Calculated properties

Task: estimate the optB88-vdW result for Fe3CoSi4 (R3) (+3.6% biaxial strain in the (0001) plane).
Answer: density of states within about 0.2 eV of the Fermi level 0.803 states/eV per atom, spin polarisation near the Fermi level -11.93 % and largest spin moment on one atom 0.796 μB

Q: What does N12 give for ScNi7O12 (#204) (remark: doubtful)?
A: The formation energy is -1.0 eV/atom.

Task: estimate the HSE06 result for K2SiBr6 (#87) (remark: doubtful).
Answer: hole mass (harmonic mean over directions) 1.376 m_e

Task: estimate the HSE06+D3(BJ) result for C5H5BrClN (Pca21) (at 1.5 GPa).
Answer: calculated smallest direct gap 4.004 eV and hole mass (harmonic mean over directions) 3.234 m_e

Task: estimate the SOGGA result for ilmenite-type ZnSiO3 (#148) (+3.6% strain along [0001], no Poisson relaxation) (remark: doubtful).
Answer: hole mass (harmonic mean over directions) 1.754 m_e

Task: estimate the PBEsol result for Sr6AsP2At3 (#12) (+2% strain along [100], no Poisson relaxation) (remark: doubtful).
Answer: hole mass (harmonic mean over directions) 0.595 m_e

Task: estimate the r²SCAN result for Sr3IrO6 (#225).
Answer: largest spin moment on one atom 1.690 μB

Task: estimate the r²SCAN result for Ca2LuPd7P3 (I-4m2).
Answer: formation energy -1.0 eV/atom